C16H20BrN (P21) by r²SCAN+rVV10 -> hole mass 3° off [101] 7.5 m_0, effective mass of holes in the b direction 32 m_0
ScIn3F6 (I4/m) by r2SCAN -> NN Sc–F separation 2.02 Å, NN In–F separation 2.60 Å
MgCoSn2V3(PO4)6 (P1) by r²SCAN+U shifted to the HSE06 gap -> long-wavelength refractive index 1.87, electronic dielectric constant 3.51, n(589 nm) 1.85, long-wavelength refractive-index anisotropy 0.148, double refraction for 589 nm light 0.354, absorption threshold for vertical transitions at α = 1 μm⁻¹ 1.75 eV
BaSm2CoO5 (Immm) by r²SCAN+U -> second-order elastic constant C44 41.7 GPa, second-order elastic constant C55 85.7 GPa, second-order elastic constant C66 39.1 GPa